wurtzite GaN in P63mc, Mn on Ga's site next to a vacancy of N, charge +1, spin 2, about Cs symmetry, nucleus: Ga with 4 N at 1.94 to 1.96 Å, 3.13 Å from the atom with the most spin, mean of 2 alike; r2SCAN on HSE06 geometries; C_Q(⁶⁹Ga): 6.86 MHz; local spin population from Voronoi analysis: 0.011 electrons